crystal  system  theory  remark  result
amorphous InGaZnO_x (In/Ga/Zn molar ratio 3/2/1)  O atom (of a hydroxyl; neighbours Zn at 1.97 Å (which has 5 O), Zn at 2.16 Å (4 O), In at 2.22 Å (6 O); H at 0.984 Å; 0.98 Å from the defect) at interstitial H (charge +1; as a hydroxyl; nearest metals Zn at 2.4 Å, In at 2.5 Å, Zn at 2.5 Å, Ga at 2.6 Å and Zn at 2.7 Å), broadening width 1 eV, energies corrected to reproduce the experimental peak in ZnO  r2SCAN with a full core hole  not checked against measurements; a learned potential made the glass  X-ray absorption cross section at the single peak of the oxygen K edge 1.62 Mb
gallium zinc oxide (amorphous, 1 Ga per 5 Zn)  O atom (neighbours Zn at 1.89 Å (which has 4 O), Zn at 1.97 Å (4 O), Zn at 2.01 Å (4 O), Zn at 2.06 Å (5 O)), sample 1, generated by quenching, no defect introduced, smeared by 1 eV, energy axis anchored to the peak position measured for ZnO  LAK with a full core hole on r2SCAN geometries  not checked against measurements; a learned potential made the glass  oxygen K-edge photoabsorption cross section at peak 1 of 3 0.94 Mb; O K-edge XAS peak cross-section (peak 2 of 3) 1.03 Mb; O K-edge absorption cross section at the 3rd of 3 peaks 0.42 Mb
gallium zinc oxide (amorphous, 1 Ga per 1 Zn)  O atom (of a hydroxyl; neighbours Ga at 1.88 Å (which has 4 O), Ga at 1.90 Å (4 O); H at 1.003 Å; 1.0 Å from the defect) at interstitial H (charge +1; as a hydroxyl; nearest metals Ga at 2.4 Å, Ga at 2.5 Å, Zn at 2.8 Å, Zn at 2.8 Å and Ga at 3.0 Å), broadening width 1 eV, energies corrected to reproduce the experimental peak in ZnO  LAK with a full core hole on r2SCAN geometries  not checked against measurements; a learned potential made the glass  X-ray absorption cross section at the single peak of the oxygen K edge 1.44 Mb
Ga2O3 in the amorphous state  O atom (neighbours Ga at 1.83 Å (which has 4 O), Ga at 1.89 Å (6 O), Ga at 2.07 Å (5 O)), sample 7, generated by quenching, no defect introduced, smeared by 1 eV, energy axis anchored to the peak position measured for ZnO  r2SCAN with half a core hole  not checked against measurements; a learned potential made the glass  oxygen K-edge photoabsorption cross section at peak 1 of 3 1.03 Mb; O K-edge XAS peak cross-section (peak 2 of 3) 1.19 Mb; O K-edge absorption cross section at the 3rd of 3 peaks 0.46 Mb
amorphous In-Ga-Zn oxide (In:Ga:Zn = 1:4:1)  mean spectrum of 8 random O atoms, defect-free, quenched sample 1, 1 eV broadening, energy scale calibrated to ZnO's measured peak  LAK with a full core hole on r2SCAN geometries  not checked against measurements; a learned potential made the glass  X-ray absorption cross section at the single peak of the oxygen K edge 1.13 Mb
amorphous InGaZnO_x (In/Ga/Zn molar ratio 2/3/1)  O atom (neighbours Ga at 1.84 Å (which has 4 O), Ga at 2.03 Å (5 O), Ga at 2.16 Å (5 O), In at 2.25 Å (6 O)), sample 1, generated by quenching, no defect introduced, smeared by 1 eV, energy axis anchored to the peak position measured for ZnO  r2SCAN with a full core hole  not checked against measurements; a learned potential made the glass  oxygen K-edge photoabsorption cross section at peak 1 of 3 1.50 Mb; O K-edge XAS peak cross-section (peak 2 of 3) 0.87 Mb; O K-edge absorption cross section at the 3rd of 3 peaks 0.67 Mb
amorphous In-Zn oxide (In:Zn = 1:2)  O atom (neighbours Zn at 1.83 Å (which has 3 O), Zn at 2.07 Å (4 O), Zn at 2.08 Å (4 O), Zn at 2.09 Å (4 O); 2.38 Å from the defect) at an O vacancy (charge +2; the missing O was bonded to 1 In and 3 Zn; nearest metals Zn at 2.1 Å, Zn at 2.3 Å, In at 2.6 Å, Zn at 2.9 Å and Zn at 2.9 Å), 1 eV broadening, energy scale calibrated to ZnO's measured peak  r2SCAN with a full core hole  not checked against measurements; a learned potential made the glass  oxygen K-edge photoabsorption cross section at peak 1 of 3 0.95 Mb; O K-edge XAS peak cross-section (peak 2 of 3) 0.72 Mb; O K-edge absorption cross section at the 3rd of 3 peaks 0.54 Mb
InGaZnO4 in the amorphous state  O atom (neighbours Ga at 1.86 Å (which has 5 O), Ga at 1.89 Å (5 O), In at 2.16 Å (5 O)), sample 6, generated by quenching, no defect introduced, smeared by 1 eV, energy axis anchored to the peak position measured for ZnO  LAK with a full core hole on r2SCAN geometries  not checked against measurements; a learned potential made the glass  oxygen K-edge photoabsorption cross section at peak 1 of 3 0.94 Mb; O K-edge XAS peak cross-section (peak 2 of 3) 0.66 Mb; O K-edge absorption cross section at the 3rd of 3 peaks 0.74 Mb
indium gallium oxide (amorphous, 1 In per 5 Ga)  O atom (neighbours Ga at 1.81 Å (which has 4 O), Ga at 1.92 Å (3 O), In at 2.12 Å (5 O); 2.17 Å from the defect) at an O vacancy (charge 0; the missing O was bonded to 4 Ga; nearest metals Ga at 1.3 Å, Ga at 1.6 Å, Ga at 2.3 Å, Ga at 2.3 Å and Ga at 3.4 Å), broadening width 1 eV, energies corrected to reproduce the experimental peak in ZnO  LAK with a full core hole on r2SCAN geometries  not checked against measurements; a learned potential made the glass  oxygen K-edge photoabsorption cross section at peak 1 of 3 0.97 Mb; O K-edge XAS peak cross-section (peak 2 of 3) 0.97 Mb; O K-edge absorption cross section at the 3rd of 3 peaks 0.30 Mb
indium gallium oxide (amorphous, 1 In per 2 Ga)  O atom (neighbours Ga at 1.91 Å (which has 4 O), Ga at 1.92 Å (4 O), In at 2.26 Å (5 O); 1.64 Å from the defect) at an O vacancy (charge +2; the missing O was bonded to 3 Ga; nearest metals Ga at 1.9 Å, Ga at 2.1 Å, Ga at 2.4 Å, Ga at 3.1 Å and In at 3.3 Å), broadening width 1 eV, energies corrected to reproduce the experimental peak in ZnO  r2SCAN with a full core hole  not checked against measurements; a learned potential made the glass  oxygen K-edge photoabsorption cross section at peak 1 of 3 1.54 Mb; O K-edge XAS peak cross-section (peak 2 of 3) 0.81 Mb; O K-edge absorption cross section at the 3rd of 3 peaks 0.36 Mb
gallium zinc oxide (amorphous, 5 Ga per 1 Zn)  O atom (neighbours Ga at 1.80 Å (which has 4 O), Ga at 1.87 Å (5 O), Ga at 2.12 Å (6 O)), sample 7, generated by quenching, no defect introduced, smeared by 1 eV, energy axis anchored to the peak position measured for ZnO  LAK with a full core hole on r2SCAN geometries  not checked against measurements; a learned potential made the glass  oxygen K-edge photoabsorption cross section at peak 1 of 3 1.41 Mb; O K-edge XAS peak cross-section (peak 2 of 3) 0.70 Mb; O K-edge absorption cross section at the 3rd of 3 peaks 0.43 Mb
indium zinc oxide (amorphous, 1 In per 1 Zn)  O atom (neighbours In at 2.03 Å (which has 4 O), In at 2.23 Å (5 O), In at 2.30 Å (6 O), In at 2.32 Å (6 O)), sample 6, generated by quenching, no defect introduced, smeared by 1 eV, energy axis anchored to the peak position measured for ZnO  r2SCAN with a full core hole  not checked against measurements; a learned potential made the glass  oxygen K-edge photoabsorption cross section at peak 1 of 4 0.70 Mb; O K-edge XAS peak cross-section (peak 2 of 4) 0.77 Mb; O K-edge absorption cross section at the 3rd of 4 peaks 0.59 Mb; σ_peak (O K-edge, peak 4 of 4) 0.37 Mb
gallium zinc oxide (amorphous, 1 Ga per 2 Zn)  O atom (neighbours Ga at 1.84 Å (which has 4 O), Zn at 1.87 Å (4 O), Zn at 1.99 Å (4 O); 2.63 Å from the defect) at an O vacancy (charge +2; the missing O was bonded to 1 Ga and 2 Zn; nearest metals Zn at 2.1 Å, Ga at 2.5 Å, Zn at 2.5 Å, Ga at 2.6 Å and Ga at 3.7 Å), broadening width 1 eV, energies corrected to reproduce the experimental peak in ZnO  r2SCAN with half a core hole  not checked against measurements; a learned potential made the glass  oxygen K-edge photoabsorption cross section at peak 1 of 3 1.12 Mb; O K-edge XAS peak cross-section (peak 2 of 3) 0.56 Mb; O K-edge absorption cross section at the 3rd of 3 peaks 0.49 Mb